Calculated properties

Compound; Symmetry; Method; Result
SrF; Fddd, No. 70; r2SCAN; "lightness (L*) 74; a* value 1; b* 23; C* (CIELAB color) 23"
Mo₆W; I4/mmm, No. 139; r2SCAN; ΔE_f 0.0 eV atom⁻¹
Li₈As₂Po; Immm, No. 71; HSE06; calculated bandgap energy 1.7 eV
C15H12N2O4S; P-1; r2SCAN+rVV10; "effective mass m_n* for electrons 13° away from [11̄0] 14 m_0; effective mass m_n* for electrons 20° away from [111] 16 m_0; effective mass m_n* for electrons 21° away from [111̄] 26 m_0"
Ga₂MnTa₆; P6̄2m, No. 189; r2SCAN; "5d-projected local density of states at the Fermi level per eV per tantalum atom 0.59; 3d-projected local density of states at the Fermi level per eV per manganese atom 0.62; 4s-projected local density of states at the Fermi level per eV per gallium atom 0.006; 4p-projected local density of states at the Fermi level per eV per gallium atom 0.12"
Cu₂FrCl₆; C2/m, No. 12; r2SCAN+rVV10; "minimum copper–chlorine bond distance d_min 2.18 Å; minimum francium–chlorine bond distance d_min 3.55 Å"
PuPb₂NaBr₈; P1̄, No. 2; r2SCAN+rVV10; "Pu-site μ_spin magnitude (incl. SOC) 4.63 Bohr magnetons; total spin magnetic moment with spin-orbit coupling 4.85 μB per formula unit"
MnAs2S4; C2/m; r2SCAN+rVV10; "C44 1.5 GPa; C55 17.3 GPa; C66 34.8 GPa; C15 -3.6 GPa; C25 1.3 GPa; C35 1.5 GPa"
Ga₃Zn₇; P1̄, No. 2; r2SCAN; "optical reflectivity R at 450 nm 80 %; optical reflectivity R at 550 nm 77 %; optical reflectivity R at 633 nm 75 %; optical reflectivity R at 650 nm 75 %"
C15H11CuN11; P-1; r2SCAN+rVV10; "mean atoms-in-molecules (AIM) basin volume for Cu 9.9 Å3; mean atoms-in-molecules (AIM) basin volume for C 9.9 Å3; mean atoms-in-molecules (AIM) basin volume for N 13.9 Å3; mean atoms-in-molecules (AIM) basin volume for H 6.0 Å3"
Ba4Mg3In2; C2/m; r2SCAN; C46 -1.6 GPa
Ir₃RhLa₂Si₄; P4̄m2, No. 115; r2SCAN; "minimum iridium–silicon bond distance d_min 2.45 Å; minimum rhodium–silicon bond distance d_min 2.45 Å; minimum lanthanum–iridium bond distance d_min 3.20 Å"
AgTeOF₃; P4₂/n, No. 86; r2SCAN; "mean atoms-in-molecules (AIM) basin volume for Ag 19.7 Å3; mean atoms-in-molecules (AIM) basin volume for Te 15.4 Å3; mean atoms-in-molecules (AIM) basin volume for O 13.3 Å3; mean atoms-in-molecules (AIM) basin volume for F 13.5 Å3"
Fe₂CrTi₃P₆O₂₄; P1, No. 1; HSE06; calculated bandgap energy 1.5 eV
AgSb₅; Cmmm, No. 65; r2SCAN+rVV10; "lightness (L*) 93; a* value 0.00; b* -1; C* (CIELAB color) 1"
Mg4TiN4; P-1; r2SCAN; "C45 12.5 GPa; C46 -2.8 GPa; C56 0.3 GPa"